tetragonal Cs2TlI5 in I4mm / r2SCAN+rVV10 / m_e* (∥ ab) 0.26 mₑ / electron effective mass along [001] 0.56 mₑ
rhombohedral Ni3Au3Te8 in R-3m / r2SCAN+rVV10 / ΔE_f -0.11 eV per atom